| Formula | System | Functional | Remark | Barrier for the whole wall to move one step (with oxygen staying in its cation tetrahedron) [mJ/m²] |
|---|---|---|---|---|
| the 180° domain wall on (100) in polar orthorhombic (Pca21) HfO2 | with the tetragonal pattern kept and the polar layers shifted by half a cell, at -2% biaxial strain across the polar axis | r2SCAN meta-GGA | not checked against measurements; the saddle didn't converge | 8.7 |